Calculated properties

According to PBEsol, a thin (110)-oriented layer of titanium ruthenium silicide TiRu2Si (thickness ≈ 15 Å, Pb substituted for the outermost Si) has a mean distance to the nearest neighbour of 2.542 Å, a height between the outermost atoms of 14.04 Å and a distance from a replaced site to the nearest atom of the rest of the film of 2.723 Å.